Crystal	Symmetry	Theory	Formation energy [eV/atom]	observed
Ra4PbTe5	I4/mmm	r2SCAN+rVV10	-1.65	-
lanthanum aluminium oxide	Imma	DFT (PBE)	-3.27	La2Al2O6 (R-3c): formation enthalpy = -3588 kJ/mol (298 K)
chalcopyrite Ga2AsP	I-42d	r2SCANh	-0.51	-
niobium tetratelluride	P4/mcc	DFT (r2SCAN)	-0.36	-
Ru2Ni2EuB4	P4_2mc	DFT (PBE)	-0.33	-
Cs2I5Br	Pm	hybrid DFT (HSE06)	-0.94	-
Ti2CdO5	Cmcm	DFT (r2SCAN)	-2.79	-
sodium bismuth disulfide	I4_1/amd	r2SCAN+rVV10	-0.88	-
Sn6Au2Rh4Hf5	Cm	DFT (r2SCAN)	-0.58	-
Mo2CaNaO6	Pmc2_1	DFT (r2SCAN)	-2.41	-
CrAl2GaO6	R3	r2SCAN+U	-2.82	-
VAgF6	P312	r2SCAN+U	-2.45	-